Relaxed structures from a DFT study of interstitial H at the (011) twin boundary in monoclinic HfO2

They can include metastable forms and reference structures, such as a clean host or a free molecule. Learned potentials proposed many of the starting structures, and made any amorphous part.

A periodic cell (HHf108O216, charge -1), relaxed in r2SCAN:
325
Lattice="9.3556 -7.3571 0 5.9847 7.3571 0 -0.0218 0.1695 32.8333" pbc="T T T"
O 6.64 -4.261 0.164
O 11.753 -4.261 0.164
O 7.511 3.096 0.164
O 9.145 -4.483 0.347
O 4.449 -0.762 0.27
O 9.562 -0.761 0.271
O 14.676 -0.762 0.27
Hf 3.439 1.233 0.284
Hf 8.553 1.233 0.285
Hf 13.666 1.233 0.285
O 4.903 2.874 0.347
O 10.017 2.874 0.347
Hf 8.357 -2.559 0.356
Hf 4.115 4.799 0.356
Hf 9.229 4.799 0.356
O 1.563 0.788 0.907
O 6.677 0.788 0.906
O 11.79 0.788 0.906
O 7.235 -1.777 1.8
O 12.349 -1.776 1.801
O 8.107 5.58 1.8
O 8.555 -6.223 2.11
Hf 10.31 -4.823 2.135
O 4.502 -2.717 2.132
O 9.615 -2.716 2.131
O 4.313 1.134 2.11
O 9.427 1.134 2.11
Hf 6.067 2.534 2.135
Hf 11.181 2.534 2.135
O 5.373 4.641 2.132
Hf 5.609 -0.686 2.33
Hf 10.723 -0.686 2.33
Hf 6.481 6.671 2.33
O 6.917 -4.239 3.007
O 2.675 3.118 3.006
O 7.788 3.118 3.007
O 1.485 0.81 3.368
O 6.598 0.81 3.368
O 11.712 0.81 3.369
Hf 8.069 -2.607 3.641
Hf 13.182 -2.607 3.642
Hf 8.94 4.75 3.641
O 3.995 -0.677 3.882
O 9.108 -0.677 3.883
O 14.221 -0.677 3.882
Hf 3.351 1.357 4.028
Hf 8.464 1.357 4.029
Hf 13.578 1.357 4.029
O 9.204 -4.46 4.05
O 4.962 2.897 4.05
O 10.075 2.896 4.051
O 6.294 -1.717 4.156
O 11.407 -1.718 4.156
O 7.165 5.64 4.156
O 2.278 2.118 5.598
O 7.391 2.116 5.599
O 12.505 2.117 5.599
O 3.59 -2.542 5.677
O 8.703 -2.542 5.678
Hf 5.192 -1.051 5.735
Hf 10.304 -1.051 5.736
O 4.461 4.816 5.677
Hf 6.062 6.306 5.735
O 8.767 -6.371 5.833
O 4.525 0.986 5.833
O 9.639 0.985 5.834
Hf 9.844 -4.412 6.097
Hf 5.602 2.945 6.097
Hf 10.715 2.944 6.098
O 1.82 -0.461 6.65
O 5.875 -2.817 6.716
O 10.989 -2.817 6.718
O 6.932 -0.461 6.652
O 12.046 -0.461 6.65
O 6.748 4.54 6.715
Hf 2.955 1.111 7.34
Hf 8.07 1.11 7.344
Hf 13.183 1.11 7.343
O 8.279 -4.305 7.596
Hf 7.643 -2.26 7.606
Hf 12.756 -2.259 7.605
O 4.038 3.053 7.595
O 9.151 3.051 7.595
Hf 8.516 5.096 7.602
O 4.095 -0.773 7.721
O 9.209 -0.775 7.722
O 14.323 -0.773 7.72
O 10.549 -5.362 7.903
O 6.309 1.996 7.905
O 11.422 1.995 7.906
O 6.506 -1.619 9.185
O 11.621 -1.613 9.185
O 7.376 5.737 9.182
O 3.606 1.157 9.368
O 8.718 1.153 9.371
O 13.831 1.154 9.371
Hf 9.412 -4.718 9.476
O 3.665 -2.674 9.49
O 8.777 -2.674 9.495
Hf 5.173 2.642 9.476
Hf 10.285 2.636 9.479
O 4.537 4.687 9.491
Hf 4.747 -0.732 9.742
Hf 9.856 -0.732 9.745
Hf 5.614 6.627 9.744
O 6.066 -4.164 10.376
O 11.184 -4.158 10.36
O 0.773 0.841 10.432
O 5.879 0.841 10.442
O 10.994 0.839 10.443
O 6.939 3.195 10.371
Hf 7.212 -2.572 10.985
Hf 12.324 -2.564 10.983
Hf 8.081 4.79 10.971
O 3.179 -0.605 11.254
O 8.286 -0.607 11.258
O 13.405 -0.605 11.256
Hf 2.517 1.434 11.328
O 8.353 -4.441 11.415
Hf 7.622 1.429 11.355
Hf 12.737 1.426 11.352
O 4.115 2.931 11.408
O 9.226 2.92 11.413
O 5.422 -1.742 11.49
O 10.535 -1.739 11.492
O 6.299 5.625 11.496
O 10.764 -5.25 12.917
O 6.527 2.105 12.94
O 11.642 2.097 12.943
O 7.84 -2.524 13.038
O 12.967 -2.512 13.034
O 8.727 4.838 13.024
Hf 4.365 -0.969 13.056
Hf 9.456 -0.976 13.059
Hf 5.218 6.386 13.065
O 13.93 1.049 13.219
O 3.716 1.066 13.188
O 8.819 1.054 13.213
Hf 4.757 2.992 13.443
Hf 9.876 2.965 13.443
Hf 8.974 -4.379 13.454
O 1.092 -0.421 13.731
O 6.218 -0.422 13.71
O 11.323 -0.425 13.717
O 5.011 -2.734 14.088
O 10.127 -2.742 14.076
O 5.903 4.62 14.086
Hf 2.119 1.12 14.7
Hf 7.2 1.062 14.776
Hf 12.311 1.061 14.785
Hf 7.677 5.156 14.848
Hf 6.753 -2.164 14.932
Hf 11.85 -2.157 14.916
O 3.19 3.092 14.934
O 8.309 3.094 14.941
O 7.43 -4.275 14.962
O 8.487 -0.768 14.98
O 13.603 -0.776 14.993
O 3.368 -0.737 14.979
O 9.825 -5.196 15.291
O 5.565 2.155 15.304
O 10.679 2.15 15.306
O 0.962 -0.373 16.128
O 6.104 -0.435 16.171
O 11.216 -0.449 16.182
O 7.831 -2.502 16.743
O 12.918 -2.52 16.746
Hf 9.551 2.969 16.748
O 8.668 4.894 16.727
Hf 8.692 -4.414 16.753
Hf 4.254 -0.864 16.831
Hf 9.34 -0.867 16.826
O 3.178 1.131 16.817
O 8.323 1.134 16.812
O 13.441 1.114 16.835
Hf 4.418 2.923 16.75
Hf 14.341 -0.941 16.877
H 1.494 -0.352 16.93
O 10.312 -2.754 16.986
O 5.195 -2.745 16.974
O 6.068 4.65 17.013
O 9.797 -5.242 18.241
O 5.538 2.109 18.221
O 10.65 2.107 18.217
Hf 6.636 -2.37 18.512
Hf 11.709 -2.382 18.527
O 7.371 -4.35 18.603
O 8.16 -0.85 18.58
O 13.238 -0.868 18.596
O 3.035 -0.827 18.578
O 3.136 3.006 18.627
O 8.253 3.003 18.601
Hf 7.511 4.961 18.553
Hf 7.189 1.054 18.742
Hf 12.292 1.063 18.746
Hf 2.099 1.108 18.837
O 6.506 6.82 18.843
O 5.653 -0.53 18.915
O 10.764 -0.535 18.938
O 5.048 -2.906 19.72
O 10.163 -2.915 19.751
O 5.938 4.452 19.756
Hf 8.921 -4.482 20.078
Hf 4.705 2.885 20.09
Hf 9.817 2.873 20.076
O 3.642 0.993 20.348
O 8.73 0.982 20.306
O 13.844 0.976 20.302
Hf 4.225 -1.07 20.399
Hf 9.332 -1.069 20.404
Hf 5.094 6.29 20.403
O 7.766 -2.522 20.492
O 12.898 -2.517 20.506
O 8.645 4.839 20.493
O 10.585 -5.621 20.631
O 6.362 1.74 20.588
O 11.471 1.74 20.594
O 5.521 -1.426 21.925
O 10.636 -1.42 21.929
O 6.401 5.952 21.92
O 8.281 -4.476 22.106
O 4.044 2.891 22.114
O 9.155 2.886 22.1
Hf 2.481 1.421 22.22
Hf 7.584 1.423 22.187
Hf 12.696 1.42 22.193
O 3.132 -0.61 22.305
O 8.246 -0.603 22.293
O 13.365 -0.601 22.295
Hf 7.143 -2.556 22.514
Hf 12.257 -2.551 22.519
Hf 8.017 4.806 22.517
O 5.906 -4.104 22.927
O 11.024 -4.101 22.939
O 6.778 3.257 22.922
O 0.829 0.882 23.32
O 5.936 0.885 23.297
O 11.048 0.883 23.297
Hf 4.714 -0.667 23.748
Hf 9.822 -0.666 23.748
Hf 5.582 6.693 23.75
O 3.608 -2.625 23.977
O 8.723 -2.622 23.974
O 4.482 4.738 23.977
Hf 9.38 -4.652 24.059
Hf 5.143 2.709 24.056
Hf 10.252 2.704 24.055
O 3.58 1.245 24.167
O 8.69 1.243 24.162
O 13.801 1.242 24.163
O 6.358 -1.76 24.332
O 11.473 -1.751 24.336
O 7.226 5.593 24.333
O 10.627 -5.058 25.614
O 6.387 2.297 25.61
O 11.497 2.295 25.61
O 4.053 -0.704 25.78
O 9.167 -0.703 25.781
O 14.281 -0.702 25.782
Hf 7.603 -2.163 25.886
Hf 12.717 -2.162 25.888
Hf 8.474 5.193 25.886
O 8.262 -4.193 25.968
O 4.021 3.165 25.969
O 9.133 3.163 25.969
Hf 2.92 1.208 26.197
Hf 8.035 1.207 26.194
Hf 13.147 1.207 26.195
O 1.693 -0.341 26.641
O 6.806 -0.341 26.641
O 11.922 -0.341 26.646
O 5.964 -2.713 27.016
O 11.078 -2.713 27.018
O 6.836 4.644 27.018
Hf 9.841 -4.263 27.428
Hf 5.6 3.093 27.427
Hf 10.712 3.093 27.427
O 8.74 -6.215 27.651
Hf 5.16 -0.881 27.749
O 4.498 1.142 27.65
O 9.612 1.142 27.651
O 3.588 -2.342 27.839
O 8.701 -2.342 27.839
Hf 10.274 -0.881 27.751
O 4.46 5.016 27.84
Hf 6.032 6.476 27.751
O 2.112 1.971 28.017
O 7.226 1.97 28.015
O 12.34 1.973 28.015
O 6.395 -1.192 29.343
O 11.508 -1.192 29.344
O 7.267 6.167 29.343
O 9.211 -4.299 29.443
O 4.969 3.057 29.442
O 10.082 3.057 29.442
Hf 7.65 -5.748 29.539
Hf 3.408 1.608 29.54
Hf 8.521 1.608 29.539
O 4.023 -0.446 29.64
O 9.137 -0.446 29.64
O 14.25 -0.446 29.641
Hf 8.042 -2.339 29.856
Hf 13.156 -2.338 29.856
Hf 8.914 5.019 29.856
O 6.831 -3.91 30.233
O 11.944 -3.91 30.234
O 7.702 3.447 30.232
O 1.956 1.069 30.986
O 7.069 1.069 30.984
O 12.182 1.069 30.984
Hf 5.562 -0.515 31.193
Hf 10.675 -0.515 31.194
Hf 6.433 6.842 31.193
O 4.483 -2.484 31.314
O 9.597 -2.484 31.315
O 5.355 4.873 31.315
O 8.82 -5.971 31.36
Hf 10.356 -4.459 31.436
O 4.578 1.386 31.36
O 9.691 1.386 31.359
Hf 6.114 2.899 31.436
Hf 11.227 2.898 31.436
O 7.196 -1.577 31.721
O 12.31 -1.577 31.722
O 8.068 5.78 31.721

A periodic cell (HHf108O216, charge -1), relaxed in r2SCAN:
325
Lattice="9.3556 -7.3571 0 5.9847 7.3571 0 -0.0218 0.1695 32.8333" pbc="T T T"
O 9.598 -6.763 0.228
O 5.356 0.594 0.228
O 10.47 0.594 0.229
O 5.913 -1.97 1.123
O 11.026 -1.97 1.123
O 6.784 5.387 1.122
O 2.99 0.944 1.432
O 8.104 0.943 1.432
O 13.217 0.944 1.432
Hf 8.988 -5.016 1.455
O 8.293 -2.91 1.456
Hf 4.746 2.341 1.455
Hf 9.86 2.341 1.455
O 4.051 4.447 1.455
O 9.165 4.447 1.455
Hf 14.514 -0.878 1.65
Hf 4.287 -0.878 1.65
Hf 9.401 -0.878 1.651
O 10.705 -4.43 2.333
O 6.464 2.927 2.332
O 11.577 2.928 2.333
O 9.517 -6.738 2.69
O 5.276 0.619 2.69
O 10.389 0.619 2.691
Hf 6.744 -2.799 2.964
Hf 11.857 -2.799 2.963
Hf 7.616 4.558 2.962
O 2.671 -0.868 3.203
O 7.784 -0.868 3.206
O 12.897 -0.868 3.205
O 7.88 -4.651 3.376
Hf 2.026 1.166 3.35
Hf 7.141 1.166 3.351
Hf 12.253 1.166 3.351
O 3.637 2.705 3.375
O 8.751 2.705 3.376
O 4.97 -1.907 3.481
O 10.083 -1.907 3.481
O 5.841 5.45 3.479
O 10.303 -5.434 4.923
O 6.064 1.922 4.922
O 11.177 1.924 4.924
O 7.374 -2.732 5.004
O 12.488 -2.731 5.003
O 8.248 4.626 5.001
Hf 3.864 -1.242 5.056
Hf 8.976 -1.243 5.058
Hf 14.09 -1.244 5.055
O 3.196 0.793 5.157
O 8.311 0.794 5.16
O 13.424 0.794 5.159
Hf 8.515 -4.602 5.421
Hf 4.274 2.753 5.419
Hf 9.388 2.754 5.421
O 4.547 -3.007 6.041
O 9.661 -3.008 6.04
O 5.601 -0.653 5.982
O 10.714 -0.651 5.98
O 5.421 4.348 6.034
O 6.473 6.705 5.976
Hf 1.624 0.919 6.663
Hf 6.74 0.919 6.665
Hf 11.854 0.919 6.666
O 6.951 -4.492 6.923
Hf 6.311 -2.449 6.933
Hf 11.425 -2.45 6.931
O 2.706 2.861 6.918
O 7.823 2.862 6.92
Hf 7.186 4.906 6.926
O 2.766 -0.964 7.046
O 7.879 -0.968 7.05
O 12.99 -0.963 7.048
O 9.221 -5.549 7.233
O 4.977 1.804 7.225
O 10.098 1.811 7.233
O 5.166 -1.815 8.519
O 10.286 -1.81 8.513
O 6.034 5.54 8.5
O 2.271 0.962 8.695
O 7.392 0.963 8.693
O 12.496 0.971 8.698
Hf 8.079 -4.906 8.802
O 7.439 -2.86 8.829
O 12.555 -2.866 8.819
Hf 3.831 2.445 8.793
Hf 8.957 2.448 8.801
O 8.32 4.496 8.822
Hf 3.411 -0.916 9.065
Hf 8.529 -0.923 9.071
Hf 13.634 -0.921 9.067
O 9.846 -4.351 9.703
O 5.604 2.998 9.675
O 10.71 3.018 9.719
O 8.785 -6.705 9.762
O 9.668 0.65 9.765
O 4.554 0.654 9.754
Hf 5.875 -2.752 10.318
Hf 10.997 -2.759 10.317
Hf 6.727 4.582 10.288
O 1.804 -0.81 10.554
O 6.956 -0.788 10.602
O 12.068 -0.799 10.584
O 7.02 -4.617 10.749
Hf 1.167 1.248 10.673
Hf 6.297 1.247 10.661
Hf 11.411 1.238 10.677
O 2.784 2.724 10.739
O 7.897 2.727 10.732
O 9.201 -1.935 10.819
O 4.955 5.426 10.812
O 4.102 -1.871 10.853
O 9.425 -5.454 12.263
Hf 2.875 -1.217 12.338
O 5.232 1.925 12.255
O 10.315 1.902 12.261
O 7.366 4.632 12.348
O 6.489 -2.691 12.383
O 11.633 -2.721 12.365
Hf 8.146 -1.174 12.393
Hf 13.242 -1.18 12.388
O 2.358 0.839 12.517
O 7.512 0.871 12.548
O 12.605 0.856 12.541
Hf 7.659 -4.574 12.778
Hf 3.432 2.776 12.769
Hf 8.561 2.799 12.762
O 10.005 -0.63 13.043
O 4.749 -0.547 13.136
O 5.757 6.725 13.055
O 8.796 -2.929 13.416
O 4.566 4.412 13.398
O 9.681 4.428 13.387
H 4.347 -0.388 14.056
Hf 0.757 0.871 14.103
Hf 10.99 0.853 14.1
Hf 6.046 1.018 14.139
O 6.094 -4.47 14.29
O 11.231 -4.482 14.279
Hf 5.445 -2.43 14.283
Hf 10.541 -2.364 14.279
O 2.05 -0.967 14.315
O 12.28 -0.967 14.312
O 7.119 -0.938 14.302
O 6.998 2.914 14.296
Hf 6.251 5.026 14.321
O 8.483 -5.395 14.619
O 4.287 1.944 14.609
O 9.36 1.954 14.612
O 4.743 -0.631 15.486
O 9.901 -0.625 15.497
O 5.666 6.767 15.516
Hf 7.368 -4.619 16.083
O 6.546 -2.696 16.074
O 11.679 -2.706 16.073
Hf 8.035 -1.068 16.136
O 1.922 0.925 16.147
O 12.135 0.93 16.143
O 7.036 0.953 16.124
Hf 3.132 2.727 16.059
Hf 8.307 2.784 16.093
O 7.429 4.673 16.088
Hf 2.894 -1.08 16.18
Hf 13.148 -1.055 16.153
O 4.847 4.439 16.222
O 3.944 -2.966 16.263
O 9.054 -2.931 16.265
O 8.485 -5.446 17.541
O 4.255 1.922 17.533
O 9.361 1.904 17.552
Hf 5.344 -2.562 17.848
Hf 10.45 -2.564 17.829
Hf 6.204 4.793 17.842
O 6.072 -4.55 17.934
O 11.195 -4.545 17.928
O 1.741 -1.043 17.921
O 6.872 -1.029 17.889
O 11.982 -1.046 17.899
O 6.96 2.815 17.929
Hf 0.77 0.862 18.078
Hf 5.893 0.874 18.079
Hf 11.007 0.856 18.085
O 4.365 -0.727 18.244
O 9.49 -0.729 18.265
O 14.593 -0.727 18.263
O 8.858 -3.102 19.027
O 4.608 4.252 19.015
O 9.727 4.257 19.025
Hf 7.638 -4.673 19.398
Hf 3.391 2.68 19.397
Hf 8.51 2.682 19.408
O 2.317 0.787 19.627
O 7.431 0.788 19.633
O 12.546 0.784 19.632
Hf 2.926 -1.266 19.726
Hf 8.043 -1.263 19.718
Hf 13.149 -1.267 19.722
O 6.47 -2.706 19.808
O 11.585 -2.717 19.813
O 7.344 4.639 19.821
O 9.296 -5.813 19.915
O 5.053 1.542 19.913
O 10.169 1.544 19.922
O 4.22 -1.626 21.246
O 9.331 -1.627 21.246
O 5.088 5.724 21.245
O 6.984 -4.663 21.42
O 2.742 2.688 21.421
O 7.855 2.687 21.427
Hf 1.17 1.226 21.512
Hf 6.283 1.224 21.515
Hf 11.398 1.226 21.516
O 1.834 -0.798 21.613
O 6.948 -0.8 21.614
O 12.059 -0.8 21.615
Hf 10.957 -2.75 21.834
Hf 5.846 -2.749 21.835
Hf 6.715 4.606 21.838
O 5.479 3.055 22.25
O 9.723 -4.301 22.25
O 10.594 3.058 22.252
O 8.872 -6.672 22.612
O 4.63 0.685 22.614
O 9.745 0.686 22.617
Hf 3.406 -0.864 23.071
Hf 8.521 -0.863 23.07
Hf 13.633 -0.864 23.069
O 7.422 -2.819 23.296
O 12.534 -2.82 23.295
O 8.293 4.539 23.296
Hf 8.079 -4.849 23.375
Hf 3.835 2.508 23.375
Hf 8.95 2.508 23.376
O 2.272 1.046 23.482
O 7.385 1.046 23.483
O 12.5 1.047 23.482
O 5.058 -1.951 23.651
O 10.17 -1.952 23.651
O 5.928 5.406 23.653
O 9.319 -5.26 24.93
O 5.076 2.097 24.93
O 10.191 2.097 24.932
O 2.748 -0.899 25.1
O 7.861 -0.9 25.1
O 12.974 -0.9 25.099
Hf 6.297 -2.36 25.208
Hf 11.41 -2.36 25.207
Hf 7.168 4.997 25.209
O 6.955 -4.389 25.288
O 2.713 2.968 25.288
O 7.827 2.968 25.288
Hf 1.614 1.011 25.515
Hf 6.728 1.011 25.515
Hf 11.841 1.011 25.515
O 5.501 -0.538 25.965
O 10.615 -0.538 25.965
O 6.373 6.819 25.966
O 4.655 -2.909 26.335
O 9.768 -2.909 26.335
O 5.526 4.448 26.335
Hf 8.532 -4.46 26.748
Hf 4.29 2.897 26.748
Hf 9.404 2.896 26.748
O 3.19 0.947 26.971
O 8.304 0.947 26.971
O 13.417 0.946 26.971
Hf 3.852 -1.076 27.071
Hf 8.965 -1.077 27.071
Hf 14.079 -1.077 27.071
O 7.392 -2.538 27.161
O 12.506 -2.538 27.161
O 8.264 4.82 27.161
O 10.161 -5.58 27.335
O 5.918 1.777 27.335
O 11.032 1.777 27.336
O 5.083 -1.387 28.666
O 10.197 -1.386 28.666
O 5.954 5.971 28.666
O 7.901 -4.495 28.764
O 3.658 2.862 28.764
O 8.772 2.862 28.764
Hf 2.097 1.414 28.861
Hf 7.21 1.413 28.861
Hf 12.324 1.413 28.861
O 2.711 -0.641 28.961
O 7.824 -0.641 28.961
O 12.938 -0.641 28.961
Hf 6.731 -2.533 29.178
Hf 11.844 -2.533 29.178
Hf 7.602 4.824 29.178
O 5.52 -4.105 29.558
O 10.633 -4.105 29.557
O 6.391 3.252 29.557
O 0.644 0.875 30.31
O 5.758 0.875 30.31
O 10.871 0.875 30.311
Hf 4.247 -0.71 30.516
Hf 9.361 -0.71 30.515
Hf 14.474 -0.71 30.515
O 8.284 -2.676 30.638
O 4.042 4.681 30.638
O 9.155 4.681 30.638
O 3.265 1.191 30.681
O 8.378 1.191 30.681
O 13.492 1.191 30.682
Hf 9.041 -4.652 30.757
Hf 4.799 2.705 30.757
Hf 9.912 2.705 30.757
O 5.882 -1.771 31.043
O 10.995 -1.771 31.043
O 6.753 5.586 31.043
O 10.411 -4.284 32.324
O 6.169 3.072 32.323
O 11.282 3.072 32.324
O 3.109 -0.786 32.428
O 8.222 -0.786 32.428
O 13.335 -0.785 32.428
Hf 2.097 1.209 32.437
Hf 7.211 1.209 32.437
Hf 12.324 1.209 32.437
O 7.804 -4.507 32.5
Hf 7.016 -2.583 32.512
Hf 12.13 -2.583 32.512
O 3.562 2.85 32.499
O 8.676 2.85 32.5
Hf 7.888 4.774 32.511
